Computed values

BaSr2Au3O6 (C2/m); SevenNet-0 (machine-learned potential); VRH shear modulus G 11.58 GPa; VRH Young's modulus 32.42 GPa; highest zone-center phonon frequency of the computed cell 549.4 cm^-1; alloy formation enthalpy from the R-3m parent compounds BaAuO2 and SrAuO2 0.213 meV/atom; Poisson's ratio (Voigt–Reuss–Hill average) 0.400; polycrystalline longitudinal elastic wave velocity vl 3.292 km/s
AlGeP (P3m1); PET-OMat-S (machine-learned potential); VRH shear modulus G 46.25 GPa; VRH Young's modulus 114.4 GPa; elastic stiffness c11 141.2 GPa; elastic stiffness c12 43.04 GPa; elastic stiffness c13 32.45 GPa; elastic stiffness c33 152.0 GPa
AgSn4 (I4/mmm); PET-OMat-S (machine-learned potential); VRH shear modulus G 7.60 GPa; VRH Young's modulus 21.66 GPa; elastic stiffness c11 74.32 GPa; elastic stiffness c12 24.65 GPa; elastic stiffness c13 43.42 GPa; elastic stiffness c33 57.21 GPa
Al2ZnSe3S (Cm); PBEsol; VRH shear modulus G 28.06 GPa; VRH Young's modulus 70.94 GPa; highest zone-center phonon frequency of the computed cell 427.6 cm^-1; alloy formation enthalpy from the P-42m parent compounds ZnAl2Se4 and ZnAl2S4 4.828 meV/atom; Poisson's ratio (Voigt–Reuss–Hill average) 0.264; polycrystalline longitudinal elastic wave velocity vl 4.629 km/s